According to r²SCAN, neutral O in an interstitial position in Ti10Si7 (space group P-31m) (supercell of 34 atoms) has a maximum host-atom displacement Δr_max of 0.272 Å.
According to LDA, the (100) surface of Sc5Al3 (space group I4/mmm) (4.3 Å film) has a mean density of states in a window of roughly ±0.2 eV centred on E_F of 1.626 states/eV per atom.
At the vdW-DF2 level, a neutral Te vacancy (site 2 of 3) in ordered MoSe1.25Te0.75 (space group Pm) (supercell size: 24 atoms, reference: pure elements) (remark: doubtful: it includes the strain energy of another functional's geometry) shows a formation energy of 0.95 eV.
According to HSE06, MoAl5 (space group P6322) has a mean density of states in a window of roughly ±0.4 eV centred on E_F of 0.160 states/eV per atom.
According to HSE06, ordered In0.75Al0.25As (space group P3m1) has a calculated smallest valence-to-conduction band gap at the same k-point of 0.815 eV.
At the AM05 level, Ti substituting for Ir (site 1 of 2) in NbIr (space group Pmma) (1 in 12) (remark: doubtful: the average over energy may be far from the value at the Fermi level itself, and can even change the other way) shows a mean density of states in a window of roughly ±0.4 eV centred on E_F of 0.872 states/eV per atom.
According to PBEsol, a (10-10)-oriented Ti3Pd3Ge2Si surface (space group P-62m) (17.0-Å-thick slab) has a workfunction of 3.79 eV.
At the PBEsol level, a neutral O vacancy (site 2 of 2) in SrYCr2O8 (space group I-4m2) (supercell of 36 atoms) shows a mean density of states in a window of roughly ±0.4 eV centred on E_F of 0.467 states/eV per atom, a spin polarization near the Fermi level of 69.23 % and a net spin magnetic moment per cell of 4.944 μ_B.
According to PBEsol, a (100)-oriented HfSi2C3 surface (space group Imm2) (6.4-Å-thick slab) has a conduction band minimum below the vacuum level of 3.47 eV.
At the optB86b-vdW level, a Hg-for-Al substitution (6-fold site) in Ba3Mg2Al7 (space group R-3m) (substitution level 1/28) shows a mean density of states in a window of roughly ±0.4 eV centred on E_F of 0.478 states/eV per atom.
At the r²SCAN level, ordered Pt2Al1.5In1.5 (space group Cm) shows a crystal density of 11.17 g/cm3, a mean distance to the closest neighbouring atom of 2.638 Å, an a-axis lattice constant of 13.32 Å, a cell length b of 4.330 Å, a c of 7.531 Å and an angle between the a and c axes of the conventional cell of 124.3 deg.
According to GAM, a neutral Nb vacancy (site 3 of 3) in Ta2Nb5 (space group I4/mmm) (supercell of 35 atoms) has a mean density of states in a window of roughly ±0.4 eV centred on E_F of 1.381 states/eV per atom.
At the HSE03 level, a (001)-oriented VMo4 surface (space group C2/m) (8.0-Å-thick slab) shows a workfunction of 3.98 eV.
At the MACE-MPA-0 (machine-learned potential) level, Ti2CrN3 (space group C2/m) shows an incompressibility of 240 GPa.
At the MACE-MPA-0 (machine-learned potential) level, a (111)-oriented L12 Mn3Sb surface (6.5-Å-thick slab) shows an E_surf of 1.07 J/m².
At the PET-MAD-S 1.6 (machine-learned potential) level, an In-for-Cu substitution in chalcopyrite copper aluminum diselenide (substitution level 1/10) shows a ΔE_sub of 1.33 eV.